Simulation summary

formula  case  method  remark  result
bare Mo(110)  S atom (bonded to H and C, and to 2 Mo of the surface) of intact adsorbed BuSH, coverage 0.89 per nm²  r2SCAN ΔSCF on r2SCAN+rVV10 geometries  not checked against measurements; at best metastable, as a reacted form is lower  core-level S 2p3/2 binding-energy shift (relative to S bonded to H and C in gaseous BuSH, after adding the adsorbate-free surface's work function) -0.41 eV; initial-state part of the S 2p3/2 shift (relative to S bonded to H and C in gaseous BuSH, after adding the adsorbate-free surface's work function) 2.82 eV; final-state (screening) part of the S 2p3/2 shift (relative to S bonded to H and C in gaseous BuSH, after adding the adsorbate-free surface's work function) -3.23 eV
bare α-Al2O3(0001)  S atom (in SH; bonded to H, and to Al of the surface) of reacted H2S (split into SH (on Al) and H (on O)), coverage 0.73 per nm²  HSE06 ΔSCF on r2SCAN+rVV10 geometries  not checked against measurements; other products may be lower  S 2p3/2 XPS peak shift in binding energy, referenced to S with 2 bonded H neighbours in H₂S vapour -3.26 eV